InGaZnO4 (R3m) with Mn on 11.1% of the In sites (1.4×10²¹ cm⁻³), crystal with Ga and Zn in separate layers, periodic array of neutral dopants, at the undoped r2SCAN lattice, no spin-orbit coupling
functional: LAK on r²SCAN geometries
remark: not checked against measurements
calculated mean energy of the majority-spin Mn d level in the gap above the valence band edge: 0.98 eV
calculated Ed,min − EV for the majority-spin Mn d level in the gap: 0.94 eV
calculated top of the spin-majority Mn d states within the gap relative to the valence band maximum: 1.03 eV
percent occupancy of the majority-spin Mn d level in the forbidden gap: 100 %
Mn weight of the majority-spin Mn d level in the band gap: 54 %